First-principles data

compound & space group & case & method & remark & result \\
\hline
an isolated pair of neutral Li and Y atoms & - & lowest electronic state found & scalar-relativistic r2SCAN & - & energy of the next electron configuration found above the lowest at 0.8 Å separation 0.79 eV; energy of the next electron configuration found above the lowest at 0.9 Å separation 0.88 eV; energy of the next electron configuration found above the lowest at 1 Å separation 0.89 eV; energy of the next electron configuration found above the lowest at 1.1 Å separation 0.88 eV; energy of the next electron configuration found above the lowest at 1.2 Å separation 0.87 eV; energy of the next electron configuration found above the lowest at 1.3 Å separation 0.82 eV \\
Ge-H cleavage reaction between the HF$_{2}$⁻ anion and SiGe in aqueous media (cluster model: Ge(SiH$_{3}$)$_{2}$F-H) & - & adduct-free direct pathway, 1 M etchant, 3 added explicit waters & ωB97M-V/C-PCM//B3LYP-D4 & this method missed its lab check; the change with temperature is unreliable; ωB97M-V's barriers for Ge and SiGe are far above those from measured etch rates & lg(k/s⁻¹) per bond from Eyring theory at 80 °C and c(etchant) = 1 mol/L -6.7 \\
amorphous In-Ga-Zn oxide (In:Ga:Zn = 2:2:1) & - & In atom (neighbours O at 2.05, 2.15, 2.26, 2.40 and 2.64 Å; H at 1.72 Å; nearest metal Ga at 3.20 Å; 1.72 Å from the defect) at interstitial H (charge -1; as H on metal; nearest metals In at 1.7 Å, Ga at 2.5 Å, Ga at 2.6 Å, Ga at 3.3 Å and Ga at 3.3 Å) & LAK on r2SCAN geometries & such values missed their lab check, which had only other elements; a learned potential made the glass; the structure isn't a minimum in HSE06; usually not the lowest form at this charge & ¹¹⁵In NMR quadrupolar coupling parameter C_Q -539 MHz; η (EFG) 0.85 \\
reaction in water with H$_{2}$O and Sn(OH)$_{3}$(OSi(OH)$_{3}$) as reactants and Si(OH)$_{4}$ and Sn(OH)$_{4}$ as products & - & solutes in molecular (undissociated) form, 1 M in pure water, implicit solvation only & LC-ωPBE-D3(BJ)/SMD//B3LYP-D4 & checked against only a few measurements & Δ$_{r}$G(25 °C) -4.6 kJ/mol \\
P adatom on Ir(111) & - & - & rev-vdW-DF2 & this method missed its lab check & energy of formation from PH$_{3}$(g) and H$_{2}$(g) -2.37 eV \\
cubic molybdenum & Im$\bar{3}$m, No. 229 & He bound to a monovacancy, exposed to He at a partial pressure of 1 bar, vacancy population equilibrated, in the absence of compound formation & RPBE on rescaled r2SCAN geometries & not checked against measurements & log10 of the helium solubility (atoms per host atom) at 100 °C -68.1; log10 of the helium solubility (atoms per host atom) at 400 °C -40.4; log10 of the helium solubility (atoms per host atom) at 800 °C -27.5 \\
SiCl4 adsorbed on bare Ge(111), with adatoms and rest atoms (2×2) & - & coverage 0.60 per nm², reacted: split into SiCl3 (on Ge) and Cl (on Ge), 1 Si-Cl bond opened & ωB97M-V//r2SCAN+rVV10 & the same calculation in r2SCAN+rVV10 missed its lab check; other products may be lower & ΔE$_{ads}$, reactive, from the gas phase (exothermic < 0) -1.99 eV \\
amorphous In-Ga-Zn-O (In:Ga:Zn = 5:1:3) & - & Zn atom (bonded to 4 O; 2.24 Å from the defect) at interstitial H (charge +1; as a hydroxyl; nearest metals Zn at 2.2 Å, Ga at 2.4 Å, In at 2.5 Å, In at 2.8 Å and In at 2.9 Å) & r2SCAN & not checked against measurements; a learned potential made the glass; without the cell's charged background, about 0.2 eV higher per unit of positive charge; with the core hole its sign may differ & ΔE$_{B}$(Zn 1s, initial state) with respect to the pristine-film Zn average 0.23 eV; ΔE$_{B}$(Zn 1s, initial state) with respect to the same site in the defect-free cell 0.34 eV \\
TiCl adsorbed on Si-terminated TiSi(210) (axes b < c < a) & - & - & rev-vdW-DF2 & - & net QTAIM charge on the adsorbate 0.30 e; ΔΦ upon adsorption (1 adsorbate per 0.97 nm²) -0.24 eV; highest harmonic wavenumber of the adsorbate 325 1/cm \\
amorphous InGaZnO$_{4}$ (a-InGaZnO$_{4}$) & - & In atom (neighbours O at 2.11, 2.15, 2.17, 2.22, 2.27 and 2.29 Å; nearest metal In at 3.06 Å), undefected host, quenched structure no. 8 & LAK ΔSCF on r2SCAN geometries & not checked against measurements; a learned potential made the glass & In 3d XPS binding energy shift vs. the mean over In atoms in the defect-free film -0.13 eV \\
isolated neutral C–Br diatomic system & - & lowest electronic state found, relative to the separated-atom limit & scalar-relativistic ωB97M-V & not checked against measurements & potential energy of interaction with the atoms 1.5 Å apart -1.701 eV; potential energy of interaction with the atoms 1.6 Å apart -2.824 eV \\
amorphous Si$_{3}$N$_{4}$ with surface densities of 4.3 NH$_{2}$ and 4.3 NH per nm² & - & H2 adsorbed on a full inhibitor layer of trichloro(propyl)silane (bound by Si(nPr)Cl3 + H* → SiC3H7Cl2* + HCl; 2.6 per nm²), surface cell area 1.16 nm² & transition-state theory on r2SCAN+rVV10 & this method missed its lab check on layers' densities and losses; one patch of a glass that a learned potential made; the slab has a lower form & log10 of the molecular desorption rate constant in s⁻¹ at 350 °C 13.0; log10 of the molecular desorption rate constant in s⁻¹ at 450 °C 12.9 \\
one Au atom on free-standing graphene with a four-atom hole (one C and its three neighbours) whose 6 rim atoms each carry one H & - & - & rev-vdW-DF2 on r2SCAN+rVV10 geometries & the same calculation in r2SCAN+rVV10 missed its lab check; the highest hop lies on one face, not in the crossing & ΔE$_{TS}$ for atom permeation, referenced to the gas-phase atom -0.09 eV; ΔE$_{TS}$ for passing through the sheet (ref. adatom on pristine sheet) 0.28 eV \\
atomic F adsorbed on 4H-SiC(0001), with one H on each top Si atom & - & coverage 1.02 per nm² & RPBE-D3//r2SCAN+rVV10 & not checked against measurements; at best metastable, as a reacted form is lower in r2SCAN+rVV10; a bond of the surface opens & adsorption energy, defined as E(adsorbate/surface) − E(surface) − E(free adsorbate) -1.91 eV; E(adsorbate/surface) − E(surface) − ½E(F$_{2}$) -0.93 eV \\
surface-chlorinated monoclinic HfO$_{2}$($\bar{1}$11) (Cl coverage: 9.2 atoms/nm²) & - & reaction Hf* + 4 Cl* + 3 C2H6(g) → Hf vacancy + HfCl(C2H5)3(g) + 3 HCl(g) at a top Hf atom (originally bonded to 4 O and 3 Cl), 1.31 nm² supercell & HSE06-D3(BJ)//r2SCAN+rVV10 & r2SCAN+rVV10 missed its lab check on which materials etch; includes the strain of a crowded layer; may include a rearrangement of the surface & net reaction energy per atom removed 8.61 eV \\
gas-phase proton-transfer reaction GeH$_{4}$ + HI → GeH$_{3}$I + H$_{2}$ & - & - & ωB97X-D3(BJ) & - & ΔS of reaction at 1 bar and 298 K -10.0 J/(mol K); ΣZPE(products) − ΣZPE(reactants) -3.2 kJ/mol \\